DFT results

When a surface Hf atom (bonded to 6 O, and to F of the adsorbate; 1.1 Å below the adsorbate-free surface's top heavy atom) beside reacted WF6 (split into F5OW (with O from the slab, on Hf) and F (on Hf)) on bare m-HfO2(001) surface (coverage = 0.95/nm2) is calculated with HSE06 ΔSCF on r²SCAN+rVV10 geometries (remark: its lab check passed, but had no case like this; the surface is metastable, as it has a lower form; its calibration, in a metal, may not carry over; other products may be lower; less sure for a transition metal in a compound), the core-level Hf 4f7/2 binding energy (from the vacuum level of the adsorbate-free surface, calibrated to one measured line) is 21.96 eV.